Calculated properties

Sr4TaVN2O6 (Amm2, no. 38); hybrid DFT (HSE06); formation energy: -2.5 eV/atom
CaPb2S3 (I4/mmm); hybrid DFT (HSE06); formation energy: -1.1 eV/atom
Ba-Cu-Zn compound BaCuZn2 (R3m, no. 160); AM05; formation energy: -0.1 eV/atom
Mg-Zn-Ga compound MgZnGa (I4mm, no. 107); DFT (PBEsol); formation energy: 0.0 eV/atom